Computed values

reaction Rh(acac)3(g) + 9 N2H4(g) → Rh(s) + 6 CO(g) + 21/2 H2(g) + 9 N2(g) + 9 CH4(g), acac: acetylacetonate / rev-vdW-DF2 (remark: this method missed its lab check, putting depositions too far uphill) / electronic reaction energy ΔEr: -2.11 eV / free energy of reaction, ΔGr, at 200 °C and a partial pressure of 1 bar for each gas: -22.25 eV / free energy of reaction, ΔGr, at 300 °C and a partial pressure of 1 bar for each gas: -25.61 eV / free energy of reaction, ΔGr, at 400 °C and a partial pressure of 1 bar for each gas: -28.98 eV
reaction Ti(CH3)2Cp2(g) + 6 Al(CH3)2Cl(g) + 13/2 H2(g) → Al3Ti(s) + 3 Al(CH3)Cl2(g) + 2 CpH(g) + 11 CH4(g) / optB88-vdW//rev-vdW-DF2 (remark: this method missed its lab check, putting depositions too far uphill) / electronic reaction energy ΔEr: -5.85 eV / free energy of reaction, ΔGr, at 200 °C and a partial pressure of 1 bar for each gas: -5.61 eV / free energy of reaction, ΔGr, at 300 °C and a partial pressure of 1 bar for each gas: -5.75 eV / free energy of reaction, ΔGr, at 400 °C and a partial pressure of 1 bar for each gas: -5.85 eV
reaction 7 Al(CH3CH(CH2)CH3)3(g) + Zr(N(CH3)2)4(g) → ZrAl3(s) + 4 Al(CH3CH(CH2)CH3)2(N(CH3)2)(g) + 13 CH3C(CH2)CH3(g) + 13/2 H2(g) / RPBE//rev-vdW-DF2 (remark: this method missed its lab check, putting depositions too far uphill) / electronic reaction energy ΔEr: 4.62 eV / free energy of reaction, ΔGr, at 200 °C and a partial pressure of 1 bar for each gas: -7.75 eV / free energy of reaction, ΔGr, at 300 °C and a partial pressure of 1 bar for each gas: -9.95 eV / free energy of reaction, ΔGr, at 400 °C and a partial pressure of 1 bar for each gas: -12.16 eV
reaction MoBr4(g) + NH3(g) → MoN(s) + 1/2 Br2(g) + 3 HBr(g) / optB88-vdW//rev-vdW-DF2 (remark: this method missed its lab check, putting depositions too far uphill) / electronic reaction energy ΔEr: 1.20 eV / free energy of reaction, ΔGr, at 200 °C and a partial pressure of 1 bar for each gas: 0.17 eV / free energy of reaction, ΔGr, at 300 °C and a partial pressure of 1 bar for each gas: 0.03 eV / free energy of reaction, ΔGr, at 400 °C and a partial pressure of 1 bar for each gas: -0.11 eV
reaction Co(acac)2(g) + 2 SiH2Cl2(g) → CoSi2(s) + 2 CH3CCH(g) + 2 HCHO(g) + 2 CO(g) + H2(g) + 4 HCl(g), acac: acetylacetonate / optB88-vdW//rev-vdW-DF2 (remark: this method missed its lab check, putting depositions too far uphill) / electronic reaction energy ΔEr: 10.19 eV / free energy of reaction, ΔGr, at 200 °C and a partial pressure of 1 bar for each gas: 3.70 eV / free energy of reaction, ΔGr, at 300 °C and a partial pressure of 1 bar for each gas: 2.52 eV / free energy of reaction, ΔGr, at 400 °C and a partial pressure of 1 bar for each gas: 1.33 eV
reaction of gaseous ZrF4 with 4 SiH2Cl2(g) to give solid ZrSi2, 2 SiF2(g) and 8 HCl(g) / RPBE//rev-vdW-DF2 (remark: this method missed its lab check, putting depositions too far uphill) / electronic reaction energy ΔEr: 8.50 eV / free energy of reaction, ΔGr, at 200 °C and a partial pressure of 1 bar for each gas: 5.26 eV / free energy of reaction, ΔGr, at 300 °C and a partial pressure of 1 bar for each gas: 4.63 eV / free energy of reaction, ΔGr, at 400 °C and a partial pressure of 1 bar for each gas: 4.00 eV
reaction 5 MoO2Cl2(g) + 18 SiH3N(CH3)2(g) → Mo5Si3(s) + 18 HN(CH3)2(g) + 5 SiCl2(g) + 10 SiO(g) + 18 H2(g) / r2SCAN+rVV10//rev-vdW-DF2 (remark: this method missed its lab check, putting depositions too far uphill) / electronic reaction energy ΔEr: 20.38 eV / free energy of reaction, ΔGr, at 200 °C and a partial pressure of 1 bar for each gas: 3.28 eV / free energy of reaction, ΔGr, at 300 °C and a partial pressure of 1 bar for each gas: -0.25 eV / free energy of reaction, ΔGr, at 400 °C and a partial pressure of 1 bar for each gas: -3.75 eV
WO2Cl2(g) + 3 CH3CH(CH3)OH(g) → W(s) + 3 CH3C(CH3)O(g) + 2 HCl(g) + 2 H2O(g) / rev-vdW-DF2 (remark: this method missed its lab check, putting depositions too far uphill) / electronic reaction energy ΔEr: 2.99 eV / free energy of reaction, ΔGr, at 200 °C and a partial pressure of 1 bar for each gas: 0.38 eV / free energy of reaction, ΔGr, at 300 °C and a partial pressure of 1 bar for each gas: -0.09 eV / free energy of reaction, ΔGr, at 400 °C and a partial pressure of 1 bar for each gas: -0.55 eV
the reaction Hf(CH3O)(MeCp)2(CH3)(g) + SiCl4(g) → HfSi(s) + 2 cyclo[C(CH2)CHCHCHCH](g) + CO(g) + CH4(g) + 4 HCl(g) / optB88-vdW//rev-vdW-DF2 (remark: this method missed its lab check, putting depositions too far uphill) / electronic reaction energy ΔEr: 8.76 eV / free energy of reaction, ΔGr, at 200 °C and a partial pressure of 1 bar for each gas: 4.02 eV / free energy of reaction, ΔGr, at 300 °C and a partial pressure of 1 bar for each gas: 3.17 eV / free energy of reaction, ΔGr, at 400 °C and a partial pressure of 1 bar for each gas: 2.32 eV
reaction Ni(CH2CHCH2)Cp(g) + 5/2 SiH2Cl2(g) → NiSi2(s) + CpH(g) + 1/2 SiCl2(g) + 3/2 C2H2(g) + H2(g) + 4 HCl(g) / RPBE//rev-vdW-DF2 (remark: this method missed its lab check, putting depositions too far uphill) / electronic reaction energy ΔEr: 5.24 eV / free energy of reaction, ΔGr, at 200 °C and a partial pressure of 1 bar for each gas: 2.03 eV / free energy of reaction, ΔGr, at 300 °C and a partial pressure of 1 bar for each gas: 1.43 eV / free energy of reaction, ΔGr, at 400 °C and a partial pressure of 1 bar for each gas: 0.83 eV
formation of solid nickel from Ni(CH2CHCH2)2(g) and 7 H2(g) with release of 6 CH4(g) / r2SCAN+rVV10//rev-vdW-DF2 (remark: this method missed its lab check, putting depositions too far uphill) / electronic reaction energy ΔEr: -8.07 eV / free energy of reaction, ΔGr, at 200 °C and a partial pressure of 1 bar for each gas: -6.04 eV / free energy of reaction, ΔGr, at 300 °C and a partial pressure of 1 bar for each gas: -5.84 eV / free energy of reaction, ΔGr, at 400 °C and a partial pressure of 1 bar for each gas: -5.61 eV
reaction NbCp(CO)4(g) + 10/3 SiH2I2(g) → NbSi2(s) + 5/3 CH3CCH(g) + 4/3 SiI2(g) + 4 CO(g) + 1/2 H2(g) + 4 HI(g) / r2SCAN+rVV10//rev-vdW-DF2 (remark: this method missed its lab check, putting depositions too far uphill) / electronic reaction energy ΔEr: 9.27 eV / free energy of reaction, ΔGr, at 200 °C and a partial pressure of 1 bar for each gas: 3.94 eV / free energy of reaction, ΔGr, at 300 °C and a partial pressure of 1 bar for each gas: 2.92 eV / free energy of reaction, ΔGr, at 400 °C and a partial pressure of 1 bar for each gas: 1.91 eV
the reaction Ru(C6H6)(chd)(g) + 8 O3(g) → Ru(s) + 12 CO2(g) + 7 H2(g), chd: 1,3-cyclohexadiene / optB88-vdW//rev-vdW-DF2 (remark: this method missed its lab check, putting depositions too far uphill) / electronic reaction energy ΔEr: -59.42 eV / free energy of reaction, ΔGr, at 200 °C and a partial pressure of 1 bar for each gas: -66.37 eV / free energy of reaction, ΔGr, at 300 °C and a partial pressure of 1 bar for each gas: -67.64 eV / free energy of reaction, ΔGr, at 400 °C and a partial pressure of 1 bar for each gas: -68.91 eV
reaction 2 Ni(iPr-amd)2(g) + 1/2 Si2Cl6(g) + 15/2 H2(g) → Ni2Si(s) + 4 CH3CH(CH3)NCHCH3(g) + 4 CH3CHCH2(g) + 3 HCl(g) + 4 NH3(g), iPr-amd: N,N'-diisopropylacetamidinate / rev-vdW-DF2 (remark: this method missed its lab check, putting depositions too far uphill) / electronic reaction energy ΔEr: -0.02 eV / free energy of reaction, ΔGr, at 200 °C and a partial pressure of 1 bar for each gas: -4.94 eV / free energy of reaction, ΔGr, at 300 °C and a partial pressure of 1 bar for each gas: -6.06 eV / free energy of reaction, ΔGr, at 400 °C and a partial pressure of 1 bar for each gas: -7.13 eV
reaction TiCpCl3(g) + 7/2 SiHCl3(g) + 6 H2(g) → TiSi2(s) + 3/2 SiCl2(g) + 5/2 C2H4(g) + 21/2 HCl(g) / optB88-vdW//rev-vdW-DF2 (remark: this method missed its lab check, putting depositions too far uphill) / electronic reaction energy ΔEr: 11.56 eV / free energy of reaction, ΔGr, at 200 °C and a partial pressure of 1 bar for each gas: 8.55 eV / free energy of reaction, ΔGr, at 300 °C and a partial pressure of 1 bar for each gas: 7.88 eV / free energy of reaction, ΔGr, at 400 °C and a partial pressure of 1 bar for each gas: 7.23 eV
the reaction 12 HfCpCl3(g) + 4 NH3(g) → Hf3N4(s) + 9 HfCl4(g) + 12 CpH(g) / r2SCAN+rVV10//rev-vdW-DF2 (remark: this method missed its lab check, putting depositions too far uphill) / electronic reaction energy ΔEr: 9.67 eV / free energy of reaction, ΔGr, at 200 °C and a partial pressure of 1 bar for each gas: 5.49 eV / free energy of reaction, ΔGr, at 300 °C and a partial pressure of 1 bar for each gas: 4.80 eV / free energy of reaction, ΔGr, at 400 °C and a partial pressure of 1 bar for each gas: 4.15 eV